Relaxed structures from a DFT study of these cases:
- an O dangling bond (backed by one Si) with added F near the interface of SiO2 on Si(001) (model 2)
- an O dangling bond (backed by one Si) near the interface of SiO2 on Si(001) (model 2)

They can include metastable forms and reference structures, such as a clean host or a free molecule. Learned potentials proposed many of the starting structures, and made any amorphous part.

A periodic cell (FH5O84Si167), relaxed in r2SCAN:
257
Lattice="12.1738 0 0 0 12.1738 0 0.0833 -0.0539 29.9199" pbc="T T T"
H 12.155 8.214 0.085
Si 9.102 6.975 0.198
Si 7.026 10.738 0.538
Si 4.087 5.226 0.639
O 7.865 7.916 0.684
Si 0.905 0.388 0.845
O 8.666 5.563 0.868
O 3.816 6.772 1.042
H 3.517 1.233 1.054
Si 10.07 3.002 1.089
Si 11.186 7.768 1.103
O 2.03 11.411 1.146
Si 4.9 1.761 1.178
Si 0.03 4.097 1.239
Si 10.892 11.625 1.286
Si 7.316 8.837 1.944
O 2.976 9.088 1.881
Si 6.129 0.055 2.194
Si 8.737 4.599 2.196
Si 1.127 2.324 2.308
Si 4.718 3.746 2.352
Si 3.528 7.633 2.401
Si 9.907 1.149 2.486
Si 12.056 6.071 2.475
Si 10.987 9.646 2.494
Si 2.506 10.552 2.455
Si 6.73 4.277 3.502
Si 5.578 7.99 3.493
Si 7.91 0.66 3.627
Si 9.019 9.181 3.634
Si 4.347 11.491 3.608
Si 2.954 2.994 3.681
Si 1.795 6.671 3.714
Si 10.26 5.458 3.812
Si 0.635 10.218 3.84
Si 11.635 1.808 3.881
Si 6.122 6.118 4.885
Si 3.673 1.155 4.976
Si 7.299 2.484 4.973
Si 9.629 7.342 5.049
Si 4.931 9.706 5.006
Si 8.48 10.996 5.016
Si 2.388 4.828 5.053
Si 0.043 12.104 5.136
Si 10.96 3.656 5.155
Si 1.219 8.424 5.177
Si 5.484 1.828 6.344
Si 4.288 5.472 6.306
Si 1.89 0.559 6.422
Si 9.1 3.031 6.42
Si 7.844 6.694 6.402
Si 11.493 7.88 6.435
Si 3.101 9.089 6.406
Si 6.695 10.353 6.401
Si 10.326 11.536 6.403
Si 0.609 4.266 6.484
Si 6.09 0.008 7.734
Si 4.877 3.653 7.716
Si 3.678 7.265 7.745
Si 9.731 1.191 7.759
Si 1.244 2.395 7.772
Si 8.492 4.867 7.764
Si 12.137 6.083 7.819
Si 7.272 8.524 7.766
Si 10.93 9.723 7.781
Si 2.479 10.915 7.777
Si 7.915 0.578 9.11
Si 11.577 1.773 9.118
Si 3.062 3.034 9.116
Si 6.682 4.242 9.127
Si 1.829 6.709 9.121
Si 5.46 7.911 9.134
Si 9.102 9.112 9.124
Si 0.615 10.327 9.114
Si 4.289 11.569 9.121
Si 10.312 5.454 9.155
Si 3.664 1.2 10.494
Si 7.284 2.383 10.467
Si 10.939 3.594 10.466
Si 2.439 4.87 10.459
Si 6.096 6.094 10.478
Si 9.722 7.31 10.491
Si 1.222 8.53 10.506
Si 4.868 9.753 10.492
Si 8.522 10.939 10.491
Si 12.19 12.129 10.51
Si 9.113 2.954 11.816
Si 0.598 4.245 11.79
Si 4.27 5.478 11.819
Si 6.694 10.362 11.845
Si 1.855 0.56 11.875
Si 5.481 1.786 11.87
Si 7.907 6.724 11.855
Si 11.541 7.932 11.854
Si 3.041 9.182 11.866
Si 10.359 11.497 11.872
Si 1.246 2.436 13.14
Si 8.498 4.819 13.095
Si 12.121 6.065 13.132
Si 3.685 7.332 13.143
Si 9.709 1.129 13.213
Si 4.902 3.653 13.178
Si 7.348 8.594 13.223
Si 10.977 9.715 13.324
Si 6.033 12.122 13.267
Si 2.428 10.939 13.35
Si 1.799 6.733 14.381
Si 11.597 1.788 14.451
Si 3.08 3.033 14.501
Si 6.739 4.261 14.532
Si 10.269 5.422 14.467
Si 5.514 7.953 14.515
Si 7.868 0.513 14.603
Si 9.134 9.158 14.708
Si 0.597 10.34 14.768
Si 4.266 11.495 14.752
Si 2.542 4.976 15.692
Si 10.97 3.594 15.777
Si 6.35 6.196 15.82
Si 7.399 2.44 15.859
Si 9.4 7.106 15.876
Si 12.149 0.137 16.019
Si 3.667 1.277 15.961
Si 1.157 8.342 15.977
Si 4.857 9.563 16.121
Si 8.486 10.978 16.162
O 7.865 6.647 16.44
Si 0.609 4.477 16.95
Si 4.22 6.024 17.036
Si 11.485 7.281 17.134
Si 5.563 1.981 17.201
Si 9.355 2.599 17.191
Si 10.101 0.27 17.252
Si 1.797 0.9 17.342
Si 3.208 8.216 17.297
Si 6.746 9.949 17.548
O 12.123 5.846 17.604
O 5.305 3.321 18.089
H 2.165 11.945 18.234
O 6.026 0.84 18.254
Si 1.455 2.987 18.506
O 11.335 8.078 18.536
O 9.153 3.371 18.652
Si 4.259 4.393 18.707
O 3 8.523 18.904
O 2.879 3.599 19.045
Si 6.024 11.601 19.024
O 9.896 10.159 19.185
O 8.833 7.837 19.429
Si 7.278 8.382 19.355
Si 10.485 11.651 19.409
O 6.253 7.11 19.5
Si 10.239 8.638 19.558
O 4.532 11.37 19.628
O 0.457 2.893 19.782
O 12.057 11.672 19.86
O 4.869 4.926 20.107
Si 8.91 3.212 20.25
O 7.066 11.697 20.268
O 7.896 1.983 20.501
Si 2.942 8.326 20.513
H 7.056 9.196 20.572
O 9.649 0.072 20.668
Si 5.38 6.355 20.661
O 2.325 0.022 20.805
Si 8.118 0.473 21.033
O 10.313 2.893 20.986
O 8.249 4.507 20.972
O 4.073 7.261 21.005
O 1.443 7.913 20.958
O 10.968 8.655 20.991
Si 3.655 11.272 20.977
Si 11.9 2.737 21.204
O 3.251 9.735 21.226
Si 0.749 12.09 21.178
Si 12.194 7.902 21.733
O 0.162 1.294 21.784
O 11.722 6.36 21.805
O 6.317 5.994 21.942
O 4.549 11.734 22.234
O 0.17 3.841 22.281
Si 7.354 4.789 22.308
O 0.65 10.952 22.295
H 7.93 0.361 22.481
O 6.606 3.412 22.748
Si 12.037 5.271 22.941
O 0.103 8.614 23.197
O 8.272 5.22 23.58
Si 12.215 10.195 23.568
O 1.182 5.788 23.707
Si 4.591 0.028 23.774
O 4.959 1.593 23.756
O 10.71 10.752 23.8
O 10.847 5.261 24.015
Si 6.124 2.645 24.095
O 3.132 11.94 24.43
Si 9.444 4.796 24.624
O 5.7 11.419 24.632
O 7.337 1.842 24.824
O 9.547 3.185 24.793
O 8.197 10.652 24.75
O 6.299 8.895 24.918
O 0.963 10.486 24.874
O 5.614 6.36 24.961
Si 9.716 11.095 25.031
O 5.515 3.754 25.083
O 3.252 5.198 25.06
Si 1.671 5.412 25.183
O 9.667 0.536 25.257
Si 6.719 10.398 25.334
Si 8.823 1.909 25.472
Si 4.772 5.096 25.53
Si 2.379 10.985 25.49
O 0.972 3.968 25.56
Si 6.054 7.622 25.867
O 3.316 9.725 25.876
O 9.241 5.52 26.062
O 1.276 6.601 26.207
O 10.276 10.156 26.225
O 2.882 2.65 26.555
O 7.411 7.309 26.69
O 0.423 1.546 26.838
Si 1.238 2.948 26.778
O 4.866 7.925 26.924
O 2.125 11.766 26.88
O 6.678 10.518 26.967
O 8.726 2.201 27.058
O 4.799 5.172 27.139
Si 8.326 6.109 27.264
Si 3.737 9.012 27.279
O 12.011 8.487 27.483
Si 1.094 7.433 27.591
Si 11.108 9.849 27.565
Si 0.877 0.209 27.691
F 3.191 1.926 27.773
O 7.377 4.915 27.802
O 11.991 11.181 27.834
O 2.427 8.306 27.913
O 5.686 2.934 28.055
O 0.997 3.733 28.137
Si 5.855 4.529 28.166
O 5.568 0.297 28.252
O 4.418 10.075 28.308
Si 5.85 10.867 28.347
O 9.342 0.121 28.488
O 9.209 6.691 28.498
Si 8.902 1.68 28.564
O 0.923 6.298 28.75
O 10.004 9.756 28.771
Si 5.933 1.677 29.032
O 1.199 0.719 29.191
Si 1.292 4.799 29.308
O 7.522 1.713 29.399
O 9.917 2.628 29.394
O 5.502 5.114 29.627
Si 9.399 11.07 29.59
O 2.878 4.695 29.69

A periodic cell (FH5O84Si167, charge -1, net moment 1 μB), relaxed in r2SCAN:
257
Lattice="12.1738 0 0 0 12.1738 0 0.0833 -0.0539 29.9199" pbc="T T T"
H 12.142 8.222 0.074
Si 9.097 6.974 0.199
Si 7.048 10.723 0.46
Si 4.059 5.183 0.577
O 7.846 7.893 0.699
Si 0.95 0.408 0.81
O 8.682 5.559 0.879
O 3.924 6.755 0.993
Si 9.974 3.003 1.135
Si 11.178 7.778 1.095
O 2.053 11.415 1.147
Si 12.131 4.086 1.174
Si 10.923 11.644 1.262
H 3.488 1.098 1.65
O 2.992 9.066 1.845
Si 7.302 8.844 1.935
Si 4.813 1.653 1.988
Si 8.714 4.634 2.242
Si 6.248 12.115 2.216
Si 1.107 2.358 2.279
Si 3.556 7.606 2.346
Si 4.696 3.866 2.416
Si 12.037 6.054 2.443
Si 2.533 10.532 2.436
Si 9.926 1.131 2.502
Si 10.998 9.664 2.479
Si 6.72 4.323 3.549
Si 5.574 7.991 3.493
Si 9.027 9.2 3.621
Si 4.372 11.475 3.606
Si 7.958 0.627 3.667
Si 2.909 3.044 3.701
Si 1.795 6.662 3.664
Si 10.264 5.478 3.825
Si 0.653 10.223 3.826
Si 11.651 1.818 3.879
Si 3.671 1.161 4.927
Si 6.117 6.148 4.92
Si 7.287 2.478 4.96
Si 9.63 7.362 5.05
Si 4.924 9.693 5.017
Si 2.356 4.863 5.076
Si 1.226 8.415 5.147
Si 8.505 10.978 5.052
Si 0.061 12.11 5.133
Si 10.956 3.661 5.154
Si 5.467 1.829 6.321
Si 4.272 5.488 6.318
Si 1.9 0.573 6.425
Si 9.091 3.03 6.41
Si 7.85 6.715 6.416
Si 11.503 7.888 6.427
Si 3.09 9.084 6.407
Si 6.693 10.346 6.406
Si 10.351 11.535 6.415
Si 0.587 4.279 6.502
Si 6.078 0.013 7.722
Si 4.865 3.651 7.705
Si 9.73 1.194 7.756
Si 1.231 2.4 7.774
Si 8.486 4.869 7.76
Si 12.121 6.094 7.83
Si 3.664 7.272 7.759
Si 7.271 8.533 7.783
Si 10.944 9.723 7.787
Si 2.472 10.916 7.772
Si 7.907 0.581 9.099
Si 11.569 1.782 9.12
Si 3.054 3.036 9.112
Si 6.671 4.243 9.118
Si 1.818 6.712 9.131
Si 5.454 7.915 9.141
Si 9.107 9.119 9.128
Si 0.621 10.328 9.121
Si 4.284 11.568 9.114
Si 10.298 5.46 9.16
Si 3.658 1.199 10.487
Si 7.278 2.385 10.46
Si 10.929 3.598 10.469
Si 2.431 4.869 10.46
Si 6.087 6.092 10.477
Si 9.71 7.314 10.498
Si 1.216 8.532 10.516
Si 4.862 9.758 10.494
Si 8.518 10.946 10.487
Si 12.185 12.133 10.509
Si 9.103 2.957 11.816
Si 0.589 4.245 11.79
Si 4.263 5.478 11.82
Si 6.691 10.365 11.844
Si 1.851 0.561 11.872
Si 5.475 1.786 11.863
Si 7.895 6.726 11.858
Si 11.534 7.934 11.857
Si 3.037 9.183 11.87
Si 10.354 11.501 11.869
Si 1.24 2.435 13.136
Si 8.487 4.82 13.097
Si 12.113 6.066 13.131
Si 3.68 7.333 13.144
Si 9.702 1.131 13.21
Si 4.897 3.651 13.174
Si 7.339 8.597 13.227
Si 10.968 9.717 13.323
Si 6.029 12.123 13.265
Si 2.422 10.94 13.351
Si 11.592 1.786 14.446
Si 1.791 6.735 14.379
Si 3.074 3.032 14.494
Si 6.73 4.259 14.534
Si 10.262 5.423 14.465
Si 5.506 7.956 14.52
Si 7.864 0.514 14.603
Si 9.128 9.159 14.71
Si 4.262 11.492 14.75
Si 0.588 10.339 14.766
Si 2.538 4.976 15.684
Si 10.967 3.593 15.767
Si 6.342 6.196 15.819
Si 7.396 2.439 15.861
Si 9.394 7.104 15.877
Si 12.141 0.137 16.016
Si 3.663 1.276 15.952
Si 1.146 8.341 15.977
Si 4.848 9.563 16.129
Si 8.484 10.981 16.163
O 7.859 6.644 16.44
Si 0.608 4.471 16.937
Si 4.212 6.024 17.032
Si 11.478 7.273 17.138
Si 5.556 1.978 17.197
Si 9.356 2.605 17.187
Si 10.097 0.275 17.256
Si 1.795 0.894 17.333
Si 3.195 8.21 17.301
Si 6.745 9.949 17.548
O 12.121 5.837 17.595
O 5.299 3.323 18.077
H 2.163 11.938 18.223
O 6 0.836 18.255
Si 1.451 2.978 18.491
O 11.327 8.054 18.547
O 9.168 3.393 18.639
Si 4.252 4.39 18.7
O 2.965 8.492 18.907
O 2.873 3.593 19.033
Si 6.016 11.596 19.024
O 9.911 10.158 19.159
O 8.826 7.848 19.44
Si 7.269 8.383 19.361
Si 10.489 11.65 19.412
O 6.244 7.112 19.497
Si 10.239 8.64 19.564
O 4.527 11.338 19.618
O 0.443 2.879 19.753
O 12.059 11.676 19.863
O 4.863 4.923 20.096
Si 8.918 3.217 20.237
O 7.058 11.7 20.265
O 7.904 1.981 20.451
Si 2.917 8.305 20.521
H 7.038 9.199 20.574
O 9.641 0.054 20.668
Si 5.374 6.348 20.659
O 2.334 0.021 20.788
Si 8.114 0.482 21.022
O 10.314 2.873 20.972
O 8.263 4.51 20.962
O 4.063 7.249 21.001
O 1.424 7.891 20.98
O 10.967 8.68 20.993
Si 3.651 11.251 20.973
Si 11.904 2.741 21.19
O 3.224 9.72 21.212
Si 0.761 12.095 21.178
O 0.177 1.303 21.774
O 11.665 6.381 21.824
Si 12.173 7.909 21.759
O 6.319 5.981 21.927
O 0.176 3.868 22.231
O 4.558 11.685 22.223
Si 7.358 4.777 22.302
O 0.673 10.959 22.294
H 7.92 0.396 22.47
O 6.628 3.382 22.703
Si 12.019 5.273 22.941
O 0.082 8.644 23.209
O 8.259 5.21 23.58
Si 12.228 10.228 23.58
O 4.959 1.574 23.675
O 1.141 5.815 23.701
Si 4.598 0.013 23.759
O 10.736 10.826 23.795
O 10.821 5.205 23.996
Si 6.091 2.644 24.052
O 3.146 11.921 24.413
Si 9.425 4.789 24.639
O 5.729 11.421 24.61
O 8.23 10.631 24.692
O 7.282 1.848 24.823
O 6.319 8.881 24.814
O 9.487 3.186 24.852
O 3.26 5.374 24.948
O 5.69 6.342 24.891
O 0.974 10.507 24.882
O 5.447 3.782 24.965
Si 9.727 11.124 25.028
Si 1.668 5.404 25.171
O 9.605 0.551 25.296
Si 6.75 10.37 25.264
Si 4.745 5.133 25.44
Si 8.75 1.914 25.512
Si 2.401 10.993 25.501
O 1.064 3.963 25.555
Si 6.088 7.619 25.786
O 3.329 9.708 25.84
O 9.246 5.552 26.056
O 1.25 6.615 26.182
O 10.303 10.192 26.213
O 7.443 7.365 26.639
O 0.494 1.574 26.791
O 3.026 2.558 26.808
Si 1.527 2.914 26.772
O 4.888 7.908 26.827
O 6.732 10.423 26.904
O 2.179 11.721 26.914
O 8.582 2.186 27.096
O 4.782 5.234 27.051
Si 8.324 6.155 27.243
Si 3.751 8.967 27.223
O 12.055 8.549 27.473
Si 11.163 9.917 27.549
Si 0.939 0.283 27.65
Si 1.093 7.435 27.564
O 5.789 2.94 27.653
O 7.348 4.989 27.779
O 12.01 11.264 27.826
O 5.486 0.21 27.949
O 2.461 8.263 27.886
Si 5.828 4.512 28.017
O 0.933 3.76 28.066
Si 5.861 10.817 28.238
O 4.461 9.99 28.279
O 9.225 0.159 28.549
O 9.194 6.714 28.499
Si 5.755 1.652 28.57
Si 8.676 1.679 28.614
O 0.885 6.327 28.742
O 10.044 9.8 28.747
O 1.279 0.748 29.176
Si 1.223 4.787 29.229
O 7.2 1.629 29.325
O 9.594 2.666 29.492
O 5.426 4.893 29.532
F 4.586 1.904 29.62
Si 9.41 11.074 29.588
O 2.781 4.721 29.74

A periodic cell (FH5O84Si167), relaxed in r2SCAN:
257
Lattice="12.1738 0 0 0 12.1738 0 0.0833 -0.0539 29.9199" pbc="T T T"
H 12.144 8.234 0.079
Si 9.096 6.993 0.198
Si 7.019 10.744 0.47
Si 4.028 5.168 0.59
O 7.857 7.952 0.659
Si 0.926 0.4 0.812
O 8.637 5.604 0.906
O 3.905 6.736 1.003
Si 9.979 3.024 1.127
Si 11.178 7.782 1.095
O 2.039 11.413 1.147
Si 12.129 4.096 1.191
Si 10.904 11.643 1.274
H 3.422 1.132 1.594
Si 4.774 1.715 1.599
O 2.98 9.062 1.843
Si 7.298 8.855 1.926
Si 6.187 -0.001 2.203
Si 8.707 4.644 2.237
Si 1.084 2.349 2.283
Si 4.676 3.834 2.432
Si 3.543 7.603 2.351
Si 2.506 10.522 2.433
Si 9.905 1.149 2.49
Si 12.029 6.063 2.452
Si 10.982 9.659 2.482
Si 6.718 4.311 3.546
Si 5.568 7.993 3.482
Si 9.012 9.2 3.62
Si 4.342 11.471 3.604
Si 7.93 0.657 3.651
Si 2.885 3.017 3.71
Si 1.789 6.659 3.67
Si 10.254 5.481 3.828
Si 0.635 10.213 3.827
Si 11.627 1.817 3.88
Si 6.11 6.147 4.912
Si 3.656 1.157 4.967
Si 7.288 2.489 4.98
Si 4.933 9.699 5.012
Si 8.48 10.991 5.032
Si 2.365 4.857 5.073
Si 9.619 7.364 5.051
Si 0.041 12.104 5.122
Si 10.949 3.665 5.156
Si 1.22 8.412 5.152
Si 5.469 1.832 6.34
Si 4.274 5.487 6.319
Si 1.878 0.558 6.418
Si 9.094 3.036 6.423
Si 7.842 6.712 6.414
Si 11.495 7.888 6.427
Si 3.091 9.088 6.398
Si 6.691 10.352 6.409
Si 10.331 11.538 6.405
Si 0.589 4.277 6.495
Si 6.08 0.012 7.732
Si 4.866 3.658 7.715
Si 9.727 1.193 7.758
Si 1.238 2.4 7.769
Si 8.483 4.873 7.766
Si 12.122 6.094 7.825
Si 3.667 7.276 7.755
Si 7.267 8.532 7.78
Si 10.933 9.726 7.78
Si 2.473 10.915 7.772
Si 7.909 0.581 9.106
Si 11.572 1.777 9.117
Si 3.054 3.037 9.116
Si 6.673 4.246 9.127
Si 1.818 6.716 9.125
Si 5.452 7.917 9.141
Si 9.102 9.118 9.127
Si 0.612 10.331 9.116
Si 4.281 11.57 9.119
Si 10.301 5.46 9.159
Si 3.658 1.201 10.492
Si 7.279 2.385 10.465
Si 10.933 3.597 10.464
Si 2.431 4.873 10.458
Si 6.087 6.096 10.48
Si 9.713 7.315 10.496
Si 1.214 8.535 10.511
Si 4.861 9.758 10.496
Si 8.518 10.944 10.49
Si 12.185 12.132 10.51
Si 9.107 2.956 11.814
Si 0.591 4.247 11.788
Si 4.262 5.48 11.82
Si 6.69 10.365 11.846
Si 1.851 0.562 11.875
Si 5.476 1.786 11.867
Si 7.898 6.727 11.857
Si 11.534 7.936 11.856
Si 3.034 9.185 11.869
Si 10.354 11.5 11.87
Si 1.242 2.437 13.137
Si 8.491 4.82 13.094
Si 12.114 6.067 13.13
Si 3.679 7.334 13.144
Si 9.703 1.131 13.211
Si 4.896 3.653 13.175
Si 7.341 8.597 13.226
Si 10.97 9.717 13.324
Si 6.028 12.123 13.267
Si 2.422 10.941 13.352
Si 11.593 1.786 14.447
Si 1.792 6.734 14.38
Si 3.075 3.032 14.497
Si 6.733 4.26 14.531
Si 10.264 5.422 14.465
Si 5.507 7.956 14.517
Si 7.865 0.512 14.602
Si 9.129 9.16 14.709
Si 0.59 10.34 14.768
Si 4.262 11.493 14.752
Si 2.538 4.976 15.687
Si 10.968 3.593 15.769
Si 6.343 6.196 15.817
Si 7.396 2.438 15.857
Si 9.395 7.106 15.876
Si 12.142 0.138 16.017
Si 3.662 1.277 15.957
Si 1.149 8.342 15.976
Si 4.851 9.563 16.127
Si 8.484 10.98 16.163
O 7.86 6.645 16.435
Si 0.608 4.472 16.943
Si 4.215 6.023 17.032
Si 11.479 7.277 17.137
Si 5.558 1.978 17.197
Si 9.354 2.602 17.184
Si 10.098 0.271 17.256
Si 1.793 0.896 17.338
Si 3.198 8.211 17.299
Si 6.747 9.948 17.548
O 12.119 5.84 17.595
O 5.306 3.324 18.076
O 6.008 0.835 18.25
H 2.163 11.936 18.223
Si 1.453 2.982 18.5
O 11.331 8.065 18.541
O 9.159 3.388 18.635
Si 4.258 4.389 18.701
O 2.97 8.497 18.903
O 2.88 3.592 19.032
Si 6.018 11.596 19.023
O 9.904 10.156 19.172
O 8.829 7.84 19.432
Si 7.275 8.38 19.357
Si 10.486 11.647 19.414
O 6.245 7.112 19.491
Si 10.239 8.636 19.564
O 4.528 11.344 19.617
O 0.453 2.891 19.77
O 12.058 11.671 19.86
O 4.869 4.923 20.098
Si 8.913 3.215 20.233
O 7.059 11.699 20.265
O 7.896 1.983 20.459
Si 2.921 8.307 20.516
H 7.048 9.197 20.571
O 9.641 0.061 20.667
Si 5.376 6.352 20.655
O 2.333 0.023 20.788
Si 8.113 0.483 21.021
O 10.31 2.871 20.964
O 8.261 4.511 20.957
O 4.066 7.252 20.998
O 1.428 7.889 20.972
O 10.967 8.662 20.994
Si 3.65 11.254 20.97
Si 11.897 2.736 21.196
O 3.226 9.722 21.211
Si 0.759 12.092 21.174
O 0.169 1.294 21.773
O 11.684 6.368 21.833
Si 12.18 7.9 21.755
O 6.322 5.991 21.926
O 4.555 11.688 22.225
O 0.152 3.849 22.26
Si 7.363 4.789 22.295
O 0.676 10.954 22.29
H 7.92 0.394 22.47
O 6.627 3.401 22.716
Si 12.026 5.265 22.956
O 0.094 8.634 23.206
O 8.274 5.224 23.568
Si 12.234 10.217 23.572
O 4.963 1.577 23.683
O 1.161 5.78 23.713
Si 4.597 0.015 23.757
O 10.739 10.807 23.792
O 10.838 5.232 24.029
Si 6.094 2.65 24.054
O 3.147 11.933 24.422
Si 9.43 4.797 24.63
O 5.725 11.422 24.618
O 8.233 10.644 24.699
O 7.287 1.852 24.827
O 9.499 3.19 24.819
O 6.336 8.882 24.826
O 5.733 6.334 24.906
O 0.975 10.504 24.88
O 5.445 3.771 24.991
O 3.286 5.404 24.961
Si 9.736 11.122 25.02
Si 1.692 5.384 25.181
O 9.624 0.554 25.276
Si 6.754 10.377 25.263
Si 4.767 5.142 25.446
Si 8.771 1.918 25.478
Si 2.4 10.989 25.495
O 1.151 3.921 25.573
Si 6.105 7.621 25.796
O 3.333 9.705 25.826
O 9.223 5.53 26.062
O 1.237 6.581 26.196
O 10.302 10.202 26.221
O 7.447 7.369 26.67
O 0.496 1.562 26.803
Si 1.532 2.899 26.834
O 4.891 7.906 26.823
O 6.733 10.435 26.91
O 2.181 11.705 26.918
O 3.021 2.526 27.007
O 8.611 2.193 27.07
O 4.787 5.242 27.063
Si 3.743 8.958 27.207
Si 8.327 6.149 27.255
O 12.042 8.535 27.476
Si 1.085 7.425 27.562
Si 11.159 9.909 27.553
Si 0.944 0.268 27.656
O 5.77 2.949 27.667
O 7.346 4.991 27.819
O 12.018 11.247 27.846
O 2.454 8.255 27.87
O 5.457 0.203 27.954
Si 5.822 4.53 28.036
O 0.865 3.773 28.075
Si 5.848 10.796 28.236
O 4.448 9.982 28.272
O 9.284 0.163 28.531
Si 5.859 1.629 28.496
O 9.211 6.7 28.505
Si 8.755 1.686 28.578
O 0.888 6.336 28.764
O 10.032 9.797 28.752
O 1.275 0.74 29.185
Si 1.199 4.79 29.237
O 7.265 1.609 29.282
O 9.634 2.688 29.471
O 5.405 4.858 29.56
Si 9.414 11.081 29.583
F 4.748 1.872 29.721
O 2.764 4.69 29.742
